DFT results

At the PBEsol level, ordered Cs$_{0.5}$K$_{0.5}$CdAs$_{0.5}$P$_{0.5}$ (C2/m, no. 12) shows a transverse sound velocity v$_{t}$ of the polycrystalline aggregate of 2.036 km s⁻¹ and a θ$_{D}$ from the mean sound velocity of 215.3 K. According to PBEsol, MgScNO (Pmma) has a transverse sound velocity v$_{t}$ of the polycrystalline aggregate of 4.299 km s⁻¹ and a θ$_{D}$ from the mean sound velocity of 621.0 K. At the PBEsol level, BiInF$_{4}$ (C2/c, no. 15) shows a transverse sound velocity v$_{t}$ of the polycrystalline aggregate of 1.395 km s⁻¹ and a θ$_{D}$ from the mean sound velocity of 168.7 K. According to PBEsol, Sn$_{3}$GeSi$_{2}$ (Imm2, no. 44) has a transverse sound velocity v$_{t}$ of the polycrystalline aggregate of 2.630 km s⁻¹ and a θ$_{D}$ from the mean sound velocity of 288.4 K. According to PET-OMat-S+D3(BJ) (machine-learned potential), ordered CaAuAs$_{0.25}$P$_{0.75}$ (Imm2, no. 44) has a transverse sound velocity v$_{t}$ of the polycrystalline aggregate of 2.246 km s⁻¹ and a θ$_{D}$ from the mean sound velocity of 272.4 K. At the PBEsol level, Ti4CrC4 (I4/m) shows a transverse sound velocity v$_{t}$ of the polycrystalline aggregate of 5.557 km s⁻¹ and a θ$_{D}$ from the mean sound velocity of 832.6 K. At the PBEsol level, Sr3CaSe4 (Cmmm) shows a transverse sound velocity v$_{t}$ of the polycrystalline aggregate of 2.597 km s⁻¹ and a θ$_{D}$ from the mean sound velocity of 280.1 K. At the PBEsol level, BeHg2Te3 (Cmc21) shows a transverse sound velocity v$_{t}$ of the polycrystalline aggregate of 1.635 km s⁻¹ and a θ$_{D}$ from the mean sound velocity of 176.3 K. According to HSE06, ScLaSi$_{2}$ (Amm2, no. 38) has a transverse sound velocity v$_{t}$ of the polycrystalline aggregate of 3.303 km s⁻¹ and a θ$_{D}$ from the mean sound velocity of 388.9 K. At the PET-OMAD-S (machine-learned potential) level, HgIn$_{2}$Te$_{2}$Se$_{2}$ (P2, no. 3) shows a transverse sound velocity v$_{t}$ of the polycrystalline aggregate of 1.512 km s⁻¹ and a θ$_{D}$ from the mean sound velocity of 158.9 K. According to rev-vdW-DF2, TlZnInI$_{2}$Br$_{4}$ (C2, no. 5) has a transverse sound velocity v$_{t}$ of the polycrystalline aggregate of 1.075 km s⁻¹ and a θ$_{D}$ from the mean sound velocity of 109.9 K. According to PET-MAD-S 1.6 (machine-learned potential), Y$_{4}$AsBiSb$_{2}$ (Cmmm, no. 65) has a transverse sound velocity v$_{t}$ of the polycrystalline aggregate of 2.404 km s⁻¹ and a θ$_{D}$ from the mean sound velocity of 258.6 K. According to EAM (force field), Ta$_{2}$AlCo$_{5}$ (C222, no. 21) has a transverse sound velocity v$_{t}$ of the polycrystalline aggregate of 2.147 km s⁻¹ and a θ$_{D}$ from the mean sound velocity of 306.8 K. According to PBEsol, In$_{3}$Al$_{4}$P$_{7}$ (R3m, no. 160) has a transverse sound velocity v$_{t}$ of the polycrystalline aggregate of 3.317 km s⁻¹ and a θ$_{D}$ from the mean sound velocity of 390.1 K. At the PBEsol level, ZnCdHgO$_{3}$ (P1, no. 1) shows a transverse sound velocity v$_{t}$ of the polycrystalline aggregate of 1.421 km s⁻¹ and a θ$_{D}$ from the mean sound velocity of 195.7 K. At the PBEsol level, ordered Mg$_{0.5}$Zn$_{0.5}$Se (Cm, no. 8) shows a transverse sound velocity v$_{t}$ of the polycrystalline aggregate of 2.176 km s⁻¹ and a θ$_{D}$ from the mean sound velocity of 251.4 K. According to SevenNet-0 (machine-learned potential), Cs$_{2}$K$_{2}$ZnBiP (R3m, no. 160) has a transverse sound velocity v$_{t}$ of the polycrystalline aggregate of 1.258 km s⁻¹ and a θ$_{D}$ from the mean sound velocity of 115.9 K. According to PBEsol, SrCaHf3O8 (Cm) has a transverse sound velocity v$_{t}$ of the polycrystalline aggregate of 2.704 km s⁻¹ and a θ$_{D}$ from the mean sound velocity of 370.1 K. At the MACE-MPA-0 (machine-learned potential) level, HfIn3N4 (Pm-3m) shows a transverse sound velocity v$_{t}$ of the polycrystalline aggregate of 2.739 km s⁻¹ and a θ$_{D}$ from the mean sound velocity of 388.7 K. At the PET-OMat-S (machine-learned potential) level, VNi$_{2}$Al$_{2}$Ga (I4/mmm, no. 139) shows a transverse sound velocity v$_{t}$ of the polycrystalline aggregate of 3.231 km s⁻¹ and a θ$_{D}$ from the mean sound velocity of 459.9 K. According to PBEsol, AlGa$_{2}$N$_{3}$ (Imm2, no. 44) has a transverse sound velocity v$_{t}$ of the polycrystalline aggregate of 4.604 km s⁻¹ and a θ$_{D}$ from the mean sound velocity of 683.8 K. According to MACE-MPA-0 (machine-learned potential), La2Ta3NbIr4 (C222) has a transverse sound velocity v$_{t}$ of the polycrystalline aggregate of 1.816 km s⁻¹ and a θ$_{D}$ from the mean sound velocity of 218.6 K. According to PET-OMAD-S (machine-learned potential), Ag2ZnGeSe2S2 (C2) has a transverse sound velocity v$_{t}$ of the polycrystalline aggregate of 1.910 km s⁻¹ and a θ$_{D}$ from the mean sound velocity of 226.9 K. At the PBEsol level, ordered Na$_{0.5}$Li$_{0.5}$Cl$_{0.75}$Br$_{0.25}$ (P4/mmm, no. 123) shows a transverse sound velocity v$_{t}$ of the polycrystalline aggregate of 2.615 km s⁻¹ and a θ$_{D}$ from the mean sound velocity of 316.3 K.